- MgZnTe2 (space group P-4m2): SevenNet-l3i5 (machine-learned potential) energy relative to the composition-weighted average of ZnTe and MgTe in their F-43m forms 9.408 meV/atom